Calculated properties

[harmonic transition-state theory on r²SCAN+rVV10//rev-vdW-DF2] decomposition of surface-bound RuCl₄ to surface-bound RuCl₃ and Cl on Ru(0001) with 4.9 coadsorbed C₂H₅ per nm², cell cross-section 1.02 nm^2 (remark: the same calculation in rev-vdW-DF2 missed its lab check on clean surfaces' barriers; the layer has a lower arrangement that the search missed; the barrier may be too high, as the path starts above the reactants' lowest state; the layer rearranges into a higher form than its reference, and a lower one may exist; the search may have missed a lower arrangement of the layer; any barrier to entering the layer is left out; may be too fast, as any rise to the separated fragments isn't counted; may be bound too weakly, as this method favours another spin): log₁₀ of the reaction probability per gas-surface collision at 300 °C, without blocking by the layer = 0.0
[r²SCAN on HSE06 geometries] HfZrO4 [Pc], Sc on Hf's site next to W on Hf's site, polar orthorhombic phase, Hf and Zr in alternate (001) planes, charge 0, spin 1/2, about C1 symmetry, nucleus: O with 1 W at 1.94 Å, 1 Hf at 2.23 Å and 1 Zr at 2.23 Å, 1.94 Å from the atom with the most spin: e²qQ/h for ¹⁷O = 3.74 MHz, local spin population from Voronoi analysis = 0.061 electrons
[HSE06 on r²SCAN geometries] GaP [F4̄3m], Zn_i at the Ga-terminated core of the Lomer dislocation, Burgers vector 1/2⟨110⟩, line along ⟨110⟩, glide plane (001), core structure: 5/7 ring, one defect per 15.4 Å of line (remark: the same calculation in r2SCAN missed its lab check in Si; may be much too strong, as the cell's other dislocations add to the shear; the crystal between the cell's cores is strongly sheared): binding energy to the dislocation (positive = attractive) for a mid-gap Fermi level, charge state 0 at the core and +2 in the bulk = 1.88 eV, defect–dislocation binding energy for q = +2, positive for attraction = 1.77 eV, defect–dislocation binding energy for q = 0, positive for attraction = 2.17 eV
[LAK with a full core hole on r²SCAN geometries] amorphous Ga-Zn-O with Ga:Zn = 1:1, O atom (of a hydroxyl; neighbours Ga at 1.98 Å (which has 5 O), Zn at 1.98 Å (4 O), Zn at 2.00 Å (4 O); H at 1.019 Å; 1.02 Å from the defect) at interstitial H (charge +1; as a hydroxyl; nearest metals Zn at 2.3 Å, Ga at 2.3 Å, Zn at 2.4 Å, Ga at 2.6 Å and Ga at 2.6 Å), broadened by 1 eV, energy scale aligned to the experimental peak of ZnO (remark: such values missed their lab check; a learned potential made the glass): O K-edge absorption onset at a cross section of 0.25 Mb = 534.03 eV, O K-edge absorption centroid position in the 528–548 eV window = 540.05 eV, energy position E_max of the only O K-edge XAS maximum = 538.7 eV
[r2SCAN] amorphous In-Zn oxide (In:Zn = 1:3), O atom (bonded to 4 Zn; 3.49 Å from the defect) at interstitial H (charge -1; as a hydroxyl; nearest metals Zn at 2.5 Å, Zn at 2.6 Å, Zn at 2.7 Å, Zn at 2.7 Å and In at 2.9 Å) (remark: such values missed their lab check; a learned potential made the glass; it may ionize in a larger cell; metals trap two of the electrons, and in HSE06 such forms are almost never as stable as charge +1; includes a lasting rearrangement of the glass): ¹⁷O NMR quadrupolar coupling parameter C_Q = 1.79 MHz, η (EFG) = 0.85
[PBE0-D3(BJ)/SMD//B3LYP-D4] H₂O₂-mediated cleavage of the Zr–N bond in aqueous solution (O–O bond preserved, oxidised zirconium nitride surface modelled as a Zr(OH)₃-NHZr(OH)₃ cluster), extra explicit waters: 3, etchant: 1 M, path: new group binds to the metal first (remark: this method missed its lab check; the metal has fewer neighbors than in many solids, so may react far more easily than its film; the metal may hold too few waters; ωB97M-V's barriers on metals are below measured ones; forms with a further bridge, which can be much lower, were left out): Δ‡G at 25 °C (greatest increase from the reactants or any preceding local minimum) = 53.1 kJ/mol, log10 of the pseudo-first-order Eyring rate constant per bond in s⁻¹ at 25 °C and 1 mol/L etchant = 3.5
[BEEF-vdW on rev-vdW-DF2 geometries] bare Pt(111), ordered monolayer of the amine C18H39N (R-NH2 → RNH2*, R = octadecyl), 5 molecules per nm², 1 per cell (remark: not checked against measurements): reaction energy per molecule relative to the uncoated surface and gas-phase molecules (negative = favorable) = -1.42 eV, surface work function prior to functionalisation = 5.92 eV
[PBEsol on HSE06 geometries] m-HfO₂, defect pair of hafnium-site niobium and a hydrogen interstitial defect, charge -1, spin 1/2, about C1 symmetry, nucleus: H with 1 Nb at 1.76 Å and 1 Hf at 2.26 Å, part of the defect, 1.76 Å from the atom with the most spin: ¹H isotropic hyperfine coupling constant = -29.4 MHz, axial component b of the ¹H hyperfine tensor (with A∥ = a + 2b) = 7.85 MHz, local spin population from Voronoi analysis = 0.000 electrons